Calculated properties

[RPBE//r2SCAN+rVV10] α-quartz SiO2(10-10) with 7.6 vicinal silanols per nm², etch step (*O)SiF3 + HF(g) + H2O(g) → *OH + H2O(g) + SiF4(g) (HF breaking the last Si-O back bond, with H2O as the proton's relay; once the site has reacted with 2 HF), 1.31 nm² cell (remark: r2SCAN+rVV10 missed its lab check on barriers; a higher saddle may lie on the way; a lower path may exist; the saddle covers only a later part of the step): activation energy from the adsorbed state = 1.68 eV, saddle-point energy relative to the separated-reactant asymptote = 1.13 eV
[r2SCAN+rVV10] otherwise clean Si0.5Ge0.5(001)-2×1, strained to the lattice of Si (−2.0%), reaction SiH2Cl* → SiH2* + Cl* (decomposition of an adsorbed fragment; the group's Cl moves to a surface Si atom that is three or more bonds from its site, and its Si atom bonds to a surface Si atom that is two bonds from its site) at the two atoms of one dimer (Si-SiH2Cl and Si-Cl), 2.36 nm² cell (remark: this method missed its lab check on barriers; a state with two lone dangling bonds may have a lower, spin-polarized form; one random arrangement of the alloy; the reference surface relaxed to a lower form): energy barrier = 0.60 eV, reverse activation energy = 1.19 eV
[ωB97M-V//r2SCAN+rVV10 with a CCSD(T) cluster correction] (2×1) phase of F-covered Ge(001), reaction H2(g) + F* → H* + HF(g) (exchange with a surface group; the two bonds swap partners) at a surface Ge atom, surface cell area 2.56 nm² (remark: not checked against measurements): activation energy from the adsorbed state = 1.79 eV, ΔETS with reactants at infinite separation as reference = 1.67 eV, reverse activation energy from the adsorbed products = 2.25 eV, overall kinetic barrier for reaction and desorption (largest cumulative climb between any state and a later one) = 1.79 eV
[HSE06-D3(BJ)//r2SCAN+rVV10] fluorinated α-Al2O3(0001), with 10.2 F per nm², ligand transfer F* + Ga(NMe2)3 → NMe2* + GaF(NMe2)2, which hands NMe2 to a top Al atom (originally bonded to 2 O and 2 F), 1.37 nm² cell (remark: r2SCAN+rVV10 missed its lab check on barriers; a higher saddle may lie on the way; a lower path may exist; the saddle may be that of another motion; the starting site has a lower form): activation energy from the adsorbed state = 1.59 eV, saddle-point energy relative to the separated reactants = -0.71 eV, reverse activation energy from the adsorbed products = 1.14 eV, overall barrier height with desorption, max(Ej − Ei) for state j after state i = 2.29 eV
[r2SCAN+rVV10] GaSb(110) surface without adsorbates, reaction Al(CH3)3(g) → Al(CH3)2* + CH3* (dissociative adsorption; Al(CH3)2 goes to the Sb atom and CH3 to the Ga atom) at two bonded surface atoms (bare Ga and bare Sb), surface cell area 1.58 nm² (remark: this method missed its lab check on barriers): activation energy from the adsorbed state = 0.16 eV, ΔETS with reactants at infinite separation as reference = -0.68 eV, reverse activation energy = 0.39 eV, effective energy barrier (largest climb from any state to any later state on the path) = 0.16 eV
[HSE06-D3(BJ)//r2SCAN+rVV10] GaN(10-10), with one F on each top Ga and one H on each top N, etch step *GaF + *NH + HF(g) + HF(g) → *GaF-F + *NH-H + HF(g) (HF splitting its H-F bond over GaF and NH, with a second HF as the proton's relay), 0.99 nm² cell (remark: not checked against measurements; a higher saddle may lie on the way; a lower path may exist; the saddle covers only a later part of the step): activation energy from the adsorbed state = 2.46 eV, saddle-point energy relative to the separated-reactant asymptote = 1.41 eV
[HSE06-D3(BJ)//r2SCAN+rVV10 with a CCSD(T) cluster correction] Si(111), with one OH on each top Si atom, reaction O-H* + SiH3(NiPr2) → O-SiH3* + HNiPr2 (first ligand exchange), 1.15 nm² surface cell (remark: r2SCAN+rVV10 missed its lab check on barriers): activation energy from the adsorbed state = 0.42 eV, saddle-point energy relative to the reactant asymptote = -0.15 eV, reverse activation energy relative to the adsorbed products = 1.02 eV, overall kinetic barrier (largest E_later − E_earlier over all pairs of states, counting desorption) = 0.42 eV
[RPBE//r2SCAN+rVV10] (0001) surface of β-Si3N4 terminated by NH2 (6.0 nm⁻²) and NH (6.0 nm⁻²), etch step (*N)2(*NH)GeF + HF(g) + H2O(g) → (*N)2GeF2···*NH2 + H2O(g) (HF adding across the Ge-N back bond (to *NH), with H2O as the proton's relay; Ge in place of the reacting Si atom), 1.50 nm² supercell (remark: r2SCAN+rVV10 missed its lab check on barriers; a proton is already shared or passed in the adsorbed state): activation energy from the adsorbed state = 1.46 eV, overall barrier height (greatest energy of any state above any preceding one, desorption steps included) = 1.46 eV
[rev-vdW-DF2//r2SCAN+rVV10] (10-10) face of AlN with all outermost Al singly NH2-terminated and all outermost N singly H-terminated, reaction N-H* + BCl3 → N-BCl2* + HCl (first ligand exchange), 0.93 nm² surface cell (remark: r2SCAN+rVV10 missed its lab check on barriers): activation energy from the adsorbed state = 0.24 eV, saddle-point energy relative to the reactant asymptote = -1.36 eV, reverse activation barrier from an intermediate = 0.20 eV
[RPBE//r2SCAN+rVV10] β-ZrF4(100), ligand transfer F* + AlCl(CH3)2 → CH3* + AlFCl(CH3), which hands CH3 to a top Zr atom (originally bonded to 6 F; already with 1 CH3 in place of as many F), 1.54 nm² cell (remark: r2SCAN+rVV10 missed its lab check on barriers; a barrierless path may exist; a higher saddle may lie on the way; a lower path may exist; the barrier may be largely the molecule's release from another site): activation energy from the adsorbed state = 1.53 eV, saddle-point energy relative to the separated reactants = 1.31 eV, reverse activation energy from the adsorbed products = 0.29 eV
[HSE06-D3(BJ)//r2SCAN+rVV10] otherwise clean InN(11-20), reaction NH2* → NH* + H* (decomposition of an adsorbed fragment; the group's H moves to a surface N atom that is three or more bonds from its site, and its N atom bonds to a surface In atom that is two bonds from its site) at two bonded surface atoms (In-NH2 and N-H), 1.40 nm² cell (remark: r2SCAN+rVV10 missed its lab check on barriers): energy barrier = 1.11 eV, reverse activation energy = 0.24 eV
[rev-vdW-DF2//r2SCAN+rVV10] clean (110)-oriented InP surface, reaction H2O(g) → OH* + H* (dissociative adsorption; OH goes to the In atom and H to the P atom) at two top atoms that face each other across a trough (bare In and bare P), 1.47 nm² surface cell (remark: r2SCAN+rVV10 missed its lab check on barriers): activation energy from the adsorbed state = 0.80 eV, saddle-point energy relative to the reactant asymptote = -0.05 eV, reverse activation energy = 0.13 eV